Simulation summary

Formula & Case & Method & Remark & Result \\
\hline
Si(001) surface with a 2×1 surface unit cell and H termination & reaction SiCl2(g) + H* → SiHCl2* (insertion in a surface bond) at a surface Si atom, 2.36 nm² surface cell & transition-state theory on r²SCAN+rVV10 & not checked against measurements & log₁₀ of the rate of crossing the barrier from the gas, per free site, in s⁻¹, at p = 1 Torr and T = 400 °C 1.5; log₁₀ of the rate of crossing the barrier from the gas, per free site, in s⁻¹, at p = 1 Torr and T = 600 °C 1.5; log₁₀ of the rate of crossing the barrier from the gas, per free site, in s⁻¹, at p = 1 Torr and T = 800 °C 1.6; log₁₀ of the rate of crossing the barrier from the gas, per free site, in s⁻¹, at p = 1 Torr and T = 1000 °C 1.7; log10 of the rate coefficient in s⁻¹ for crossing the barrier out of the adsorbed state at 400 °C 8.3; log10 of the rate coefficient in s⁻¹ for crossing the barrier out of the adsorbed state at 600 °C 9.2 \\
Si$_{0.5}$Ge$_{0.5}$(100)-(2×1):F (one F per dimer atom) & etch step (*Ge)2(*GeF)SiF + HF(g) → (*Ge)(*GeF)SiF2 + *GeH (HF breaking the Si-Ge back bond), attack on the 2.38 Å bond of the Si with pre-reaction bonds to F (1.59 Å) and Ge (2.38, 2.38, 2.46 Å), in a cell of 1.22 nm² & transition-state theory on RPBE//r²SCAN+rVV10 & r2SCAN+rVV10 missed its lab check on barriers; one random arrangement of the alloy & base-10 logarithm of the reaction rate in s⁻¹ per unoccupied site, starting from the gaseous reactant at 1 Torr and 25 °C -20.0; base-10 logarithm of the reaction rate in s⁻¹ per unoccupied site, starting from the gaseous reactant at 1 Torr and 250 °C -10.2; base-10 logarithm of the reaction rate in s⁻¹ per unoccupied site, starting from the gaseous reactant at 1 Torr and 600 °C -4.9 \\
silanol-terminated SiO$_2$(101) in the α-cristobalite structure, α$_{OH}$ = 4.9 OH/nm² (single silanols only) & reaction O-Zr(NMe2)3* + NH3 → O-Zr(NH2)(NMe2)2* + HNMe2 (co-reactant's ligand exchange; following O-H* + Zr(NMe2)4 → O-Zr(NMe2)3* + HNMe2; the grafted Zr is bonded to one O and one OH of the surface), 1.63 nm² surface cell & transition-state theory on r²SCAN+rVV10 & this method missed its lab check on barriers; a barrierless path may exist; a lower path may exist & log₁₀ of the rate of crossing the barrier from the gas, per free site, in s⁻¹, at p = 1 Torr and T = 100 °C -2.7; log₁₀ of the rate of crossing the barrier from the gas, per free site, in s⁻¹, at p = 1 Torr and T = 200 °C -1.9; log₁₀ of the rate of crossing the barrier from the gas, per free site, in s⁻¹, at p = 1 Torr and T = 300 °C -1.3; log₁₀ of the rate of crossing the barrier from the gas, per free site, in s⁻¹, at p = 1 Torr and T = 400 °C -0.8; log10 of the rate coefficient in s⁻¹ for crossing the barrier out of the adsorbed state at 100 °C -1.0; log10 of the rate coefficient in s⁻¹ for crossing the barrier out of the adsorbed state at 200 °C 1.7 \\